Within HSE06 ΔSCF on r²SCAN geometries, an O atom (of a hydroxyl; neighbours Ga at 1.84 Å (which has 4 O), Zn at 2.05 Å (4 O); H at 0.981 Å; 0.98 Å from the defect) at interstitial H (charge +1; as a hydroxyl; nearest metals Ga at 2.4 Å, Zn at 2.5 Å, Ga at 3.1 Å, Ga at 3.2 Å and Ga at 3.3 Å) in amorphous indium gallium zinc oxide with an atomic ratio of In:Ga:Zn = 1:4:1 (remark: a learned potential made the glass; includes a lasting rearrangement of the glass; without the cell's charged background, about 0.2 eV higher per unit of positive charge) is found to have an O 1s XPS binding energy shift vs. the mean over O atoms in the defect-free film of 1.60 eV. A Zn atom (neighbours O at 1.93, 1.95 and 2.02 Å; H at 1.75 Å; nearest metal Zn at 2.67 Å; 1.75 Å from the defect) at an O vacancy with one H 3.3 Å away (charge 0; as H on metal; the missing O was bonded to 4 Zn; the metals nearest to the vacant site are In at 1.8 Å, Zn at 2.0 Å, Zn at 2.1 Å, In at 2.5 Å and Zn at 3.4 Å) in indium zinc oxide (amorphous, 1 In per 5 Zn) was studied in HSE06 on r²SCAN geometries (remark: not checked against measurements; a learned potential made the glass; it may ionize in a larger cell; the isotropic part lacks core polarization; this form is never the stable one in HSE06), where its isotropic HFCC of ⁶⁷Zn equals -10.5 MHz, its ⁶⁷Zn hyperfine tensor eigenvalue closest to zero equals -7.9 MHz, its intermediate-magnitude principal value of the ⁶⁷Zn hyperfine tensor equals -11.2 MHz and its principal ⁶⁷Zn HFCC (largest in magnitude) equals -12.4 MHz. Within r²SCAN, an O atom (bonded to 2 In and 2 Zn; 3.16 Å from the defect) at an O vacancy holding one H (charge +1; as H on metal; the missing O was bonded to 1 In and 3 Zn; nearest metals Zn at 1.7 Å, Zn at 2.2 Å, In at 2.2 Å, Zn at 2.5 Å and Zn at 3.2 Å) in amorphous In-Zn oxide (In:Zn = 1:3) (remark: not checked against measurements; a learned potential made the glass; without the cell's charged background, about 0.2 eV higher per unit of positive charge; with the core hole its sign may differ) is found to have an initial-state ΔBE(O 1s) vs. the O mean in the defect-free film of 0.19 eV and an initial-state O 1s core-level shift (CLS) from the same atom's binding energy in the pristine structure of 0.15 eV. Within CCSD(T)//ωB97X-D3(BJ), the gas-phase protolysis SiH3N(CH3)2 + CH3C(O)OH → SiH2(N(CH3)2)(OC(CH3)(O)) + H2 (remark: the same calculation in ωB97M-V missed its lab check on activation energies) is found to have an enthalpy of the singlet transition state relative to the separated reactants at 298 K of 77.1 kJ mol⁻¹. a missing As atom near the interface of Al2O3 on In0.5Ga0.5As(001) terminated by cations (4.9 Å into In0.5Ga0.5As from interface 1 (cation-terminated top (001) face of In0.5Ga0.5As, in contact with Al2O3)) was studied in TASK (remark: one site in one model; one charge is only metastable; the defect moves or rebonds away from this site; the same calculation in HSE06 missed its lab check), where its thermodynamic charge-state transition energy (-1/-3) from the valence band top of In0.5Ga0.5As equals 1.00 eV. Within G0W0@ωB97X-D3(BJ)//ωB97X-D3(BJ), gaseous SnMeCl3 (name: trichloro(methyl)tin) is found to have an IE of occupied level 1, numbered from the top with degenerate levels merged of 11.5 eV. Within r²SCAN, hexagonal InN [P63mc, hexagonal] (hexagonal wurtzite, shear plane (10-10), shear direction [-12-10], cell otherwise free to deform) is found to have a stored elastic energy under 21% shear deformation of 106.8 meV/atom, a stored elastic energy under 24.5% shear deformation of 138.1 meV/atom, a stored elastic energy under 26.2% shear deformation of 153.8 meV/atom and a stored elastic energy under 28% shear deformation of 169.1 meV/atom. The Nb–C complex (Nb_Hf–C_O) in monoclinic HfO2 (charge -2, spin 1/2, on the O site with 4 Hf at a mean 2.20 Å, about C1 symmetry, nucleus: Hf with 6 O at 2.08 to 2.29 Å and 1 C at 2.17 Å, 3.88 Å from the atom with the most spin) was studied in HSE (remark: hardly checked against measurements for such a metal; the isotropic part lacks core polarization), where its ¹⁷⁷Hf Fermi contact hyperfine interaction equals 9.51 MHz and its ¹⁷⁷Hf anisotropic hyperfine parameter b (A∥ = a + 2b) equals 0.66 MHz. the gas-phase protolysis Ti(OH)3Br + H2O → Ti(OH)4 + HBr was studied in ωB97X-D3(BJ), where its entropy change of the reaction at 298 K and 1 bar equals -4.5 J/(mol K) and its ZPE correction to ΔH_rxn equals -8.9 kJ mol⁻¹. HF cleavage of the Si-O bond of SiH(CH3)2-OSiH3, a cluster model of a silylated oxide or low-k film, in water (3 additional explicit H₂O, etchant at 1 mol L⁻¹, associative reaction path) was studied in PBE0-D3(BJ)/SMD//B3LYP-D4 (remark: this method missed its lab check; the change with temperature is unreliable), where its log10 of the per-bond transition state theory rate in s⁻¹ at 80 °C in 1 M etchant equals -1.3. Within rev-vdW-DF2, cyclic C(CH2)CHCHCHCH adsorbed on the Rh(100) surface (remark: this method missed its lab check) is found to have an E_ads (negative if bound) of -4.06 eV and an E_f (vs. CH4(g), H2(g)) of 3.78 eV. Within B3LYP-D4/C-PCM, the cleavage of the Sc–N bond by H3PO4 in water for the ScF2(H2O)-NHSc(OH)2(H2O) cluster model of ScN (microsolvated by 3 extra waters, 1 mol/L etchant, metal binds the entering ligand first) (remark: this method missed its lab check; the metal has fewer neighbors than in many solids, so may react far more easily than its film; the metal may hold too few waters; ωB97M-V's barriers on metals are below measured ones; forms with a further bridge, which can be much lower, were left out) is found to have a Gibbs free energy rise ΔG (25 °C, between the two barrier-defining points of ωB97M-V) of 57.1 kJ mol⁻¹. SiF3CH3* on Co/Si-terminated CoSi2(110) was studied in detailed balance with unit sticking on optB88-vdW//rev-vdW-DF2 (remark: the same calculation in rev-vdW-DF2 missed its lab check on binding energies), where its lg(k_des/s⁻¹) at T = 200 °C equals 11.9, its lg(k_des/s⁻¹) at T = 300 °C equals 12.4 and its lg(k_des/s⁻¹) at T = 400 °C equals 12.7. Within PBEsol ΔSCF on HSE06 geometries, an O atom (bonded to 1 Al at 1.77 Å, 1 Ga at 1.88 Å and 1 Zn at 1.99 Å; bonded to the added Al; 1.5 Å into the amorphous InGa3Zn2O8 from the interface) at Al on Ga's site (charge 0; 2.1 Å into the amorphous InGa3Zn2O8 from the interface) in a stack of amorphous Al2O3 film on amorphous InGa3Zn2O8 (remark: atoms' shifts narrowly missed their lab check; one small model of the interface) is found to have an O 1s binding energy shift with respect to the same atom without the defect of 0.01 eV, an initial-state O 1s binding energy shift relative to the same atom in the defect-free structure of -0.20 eV and an O 1s ΔBE, final-state part (with defect minus without, same atom) of 0.21 eV. Within RPBE ΔSCF on r²SCAN+rVV10 geometries, a surface W atom (bonded to 10 W, and to C and O of the adsorbate; level with the adsorbate-free surface's top heavy atom; one of 2 alike) beside the adsorbed product of the step Co(C5H5)(CO)* → Co(C5H5)* + CO* (earlier: CoCp(CO)2 dissociates at its bond to CO) on pristine tungsten (110) substrate (adsorbate coverage of 0.88 per nm²) (remark: its lab check passed, but had no case like this; the product may have lower forms) is found to have a binding energy of the W 4f7/2 photoemission line (zero at the Fermi level, calibrated using one measured line) of 31.27 eV and a W 4f7/2 relative binding energy (substrate line set to zero) of -0.12 eV. Within ωB97M-V with measured sublimation enthalpies and rev-vdW-DF2's formation energy of the solid, the reaction Ni(tmeda)Cl2(g) + 5/3 Al(CH3)3(g) → NiAl(s) + 2/3 AlCl3(g) + tmeda(g) + 5/2 C2H4(g) + 5/2 H2(g) (tmeda: tetramethylethylenediamine) (remark: this method missed its lab check) is found to have a reaction enthalpy ΔH at T = 298 K of 0.42 eV. the reaction Ni(EtCp)2* → Ni(cyclo[C(CHCH3)CHCHCHCH])(EtCp)* + H* on Ni/Si-terminated NiSi(111) precovered with 5.2 Cl per nm² (periodic surface cell of 1.54 square nanometres) was studied in optB88-vdW//rev-vdW-DF2 (remark: the same calculation in rev-vdW-DF2 missed its lab check on clean surfaces' barriers; the layer rearranges into a higher form than its reference, and a lower one may exist; the search may have missed a lower arrangement of the layer; any barrier to entering the layer is left out), where its energy of the activated complex relative to the reactant in the gas phase equals -0.75 eV. CH3CH2CH2CH* → CH3CH2CH2C* + H* on the Al-terminated Ni2Al3(10-11) surface was studied in r²SCAN+rVV10//rev-vdW-DF2 (remark: not checked against measurements), where its ΔE_rxn (species adsorbed separately) equals -0.59 eV. Within HSE06 ΔSCF on r²SCAN geometries, the La–B complex (La_Hf–B_Si) in zircon-type HfSiO4 (charge 0, atom: O with 1 Si at 1.61 Å, 1 Hf at 2.16 Å and 1 La at 2.30 Å, 2.3 Å from the defect) (remark: such values missed their lab check) is found to have a ΔBE(O 1s) vs. defect-free bulk of -0.42 eV. Within HSE06 on r²SCAN geometries, an O atom (bonded to 2 In, 1 Ga and 1 Zn; 3.38 Å from the defect) at interstitial H (charge -1; as H on metal; nearest metals Ga at 1.6 Å, In at 2.6 Å, Ga at 2.7 Å, Zn at 2.7 Å and Ga at 2.8 Å) in amorphous indium gallium zinc oxide with an atomic ratio of In:Ga:Zn = 2:1:1 (remark: such values missed their lab check; a learned potential made the glass; usually not the lowest form at this charge; the sign means little, as η is near 1) is found to have a ¹⁷O quadrupole coupling constant (C_Q) of 2.87 MHz. a near-interfacial C_i defect in the Al2O3-on-4H-SiC(0001) structure (0.7 Å into the amorphous Al2O3 from interface 1, the Si face, (0001), of 4H-SiC against Al2O3, bonded to 1 C + 3 Si at charge +2, bonded to 4 Si at charge -2) was studied in r²SCAN (remark: one site in one model; shallow levels aren't counted; includes a wider rearrangement of the stack; the defect moves or rebonds away from this site; its depth differs with its charge), where its equilibrium charge state for EF = E_VBM of 4H-SiC equals 2 e and its stable charge state for EF at the 4H-SiC conduction band minimum equals -2 e. The O–B complex (O_N–B_Si) in β-Si3N4 (N site with 3 Si ligands, mean bond length 1.73 Å, net spin moment 0 μB when the charge is 0 and 1 μB when it is -1) was studied in HSE (remark: one charge is never the lowest (negative U); from an extrapolated curve; such values missed their lab check), where its relaxation energy in charge state -1, from the equilibrium geometry of charge state 0 equals 0.76 eV and its HR factor, q = -1, starting at the q = 0 geometry equals 10. An In atom (bonded to 6 O at 2.08 to 2.26 Å) in indium gallium oxide (amorphous, 1 In per 5 Ga) (defect-free, melt-quenched sample 3) was studied in r²SCAN (remark: such values missed their lab check, which had only other elements; a learned potential made the glass; the sign means little, as η is near 1), where its nuclear quadrupole interaction constant C_Q(¹¹⁵In) equals 138 MHz and its electric field gradient asymmetry parameter equals 0.90. Within CCSD(T) with measured sublimation enthalpies and rev-vdW-DF2's formation energy of the solid, the reaction 3 Mo(N(CH3)2)4(g) + SiH3N(CH3)2(g) → Mo3Si(s) + 8 HN(CH3)2(g) + 5 CH3NCH2(g) is found to have a reaction enthalpy ΔH at T = 298 K of -2.39 eV. Within GGA-PBEsol, in-plane C diffusion at the Cu(111)/TiN(111) coincidence interface (N-terminated TiN) (lattices matched 4:3 by surface cells, in-plane rotation 30°, TiN lattice strained to fit by -2.4% and -2.4%) (remark: the same calculation in r2SCAN missed its lab check; an idealized interface) is found to have an energy of C in the substitutional position above its ground-state configuration there of 0.00 eV and an interstitial carbon energy relative to the most stable carbon state there of 0.11 eV. Within r²SCAN, an In atom (bonded to 6 O at 2.12 to 2.23 Å) in amorphous In-Ga-Zn oxide (In:Ga:Zn = 3:2:1) (defect-free, quenched sample 5) (remark: such values missed their lab check, which had only other elements; a learned potential made the glass) is found to have a nuclear quadrupole interaction constant C_Q(¹¹⁵In) of 129 MHz and an electric field gradient asymmetry parameter of 0.51. R3m InGaZnO4 with 11.1% of the In atoms replaced by Mn (1.4×10²¹ cm⁻³) (crystalline, Ga and Zn in distinct layers, ordered neutral dopants, lattice constants fixed at pristine r2SCAN values, SOC neglected) was studied in TASK on r²SCAN geometries (remark: not checked against measurements; other states lie between the host-like edges), where its calculated bandgap shift upon doping, measured between the host-like band edges equals 0.094 eV. the prereaction complex for the ligand exchange ZrCl4(g) + In(CH3)3(g) → Zr(CH3)Cl3(g) + In(CH3)2Cl(g) (2S+1 = 1) was studied in ωB97X-D3(BJ), where its distance between the In and Cl atoms that become bonded in the reaction equals 2.60 Å and its MBO of the In–Cl bond that forms in the reaction equals 0.41. Within r²SCAN, Al substituting for Ru at the coincidence interface of RuAl(110) with O-terminated α-quartz SiO2(0001) (one antisite atom per 1.26 nm², matched at 10:6 surface cells, rotated by 0°, SiO2 strained by 1.1% and -1%) (remark: not checked against measurements; an idealized interface, with no sites tried inside the SiO2; the partner has distorted; the host has moments that may be an artifact; the interface was relaxed in a higher electronic state) is found to have an E_seg,min (from a substitutional site in bulk RuAl, negative if bound) of -2.06 eV. Oxygen atoms inserted at random interstitial positions in orthorhombic Co2Si [Pnma, orthorhombic] (concentration of 3.1 per 100 lattice sites, magnetic moments initialized parallel) was studied in GGA-PBEsol, where its root mean square deviation (RMSD) of atomic positions from the lattice sites equals 0.11 Å, its largest principal strain against the perfect crystal at equal volume, in any cell, uncertain by up to 2 points equals 0.8 %, its average CN (interstitial–Si) equals 2 and its average CN (interstitial–Co) equals 4. Within r²SCAN, Ag diffusing interstitially in tetragonal GeO2 (path: the lowest for long-range travel along one line, charge +1) (remark: a rival form or path lies close; not checked against measurements) is found to have a migration volume (positive if pressure raises the barrier) of 1.7 Å³, a slope of migration energy vs. tensile biaxial strain in the (001) plane of -46 meV/%, a lowest (signed) strain coefficient of the migration energy among orientations, under uniaxial tension along [100] of -60 meV/% and a maximum strain derivative of the migration barrier over orientations, uniaxial stress along [100] (tensile strain positive) of 36 meV/%. Within ωB97M(2) with measured sublimation enthalpies and rev-vdW-DF2's formation energy of the solid, the overall reaction MoBr4(g) + 12 SiHCl3(g) = MoSi2(s) + 4 SiBrCl3(g) + 6 SiCl4(g) + 6 H2(g) (remark: the same calculation in ωB97M-V missed its lab check) is found to have a reaction enthalpy ΔH at T = 298 K of -4.18 eV.